First-principles data

crystal; symmetry; method; result
LaScGa2Al2; P-3m1; r²SCAN; "electric field gradient V_zz at Al 1.59 ×10²¹ V/m²; quadrupole asymmetry parameter for aluminum 0.00; magnitude of the Al quadrupole coupling constant 5.62 MHz; highest nuclear quadrupole resonance frequency of aluminum 1.69 MHz"
Tl2BaCeF8; Pmmm; r²SCAN; "electric field gradient V_zz at Ce -12.1 ×10²¹ V/m²; quadrupole asymmetry parameter for cerium 0.43"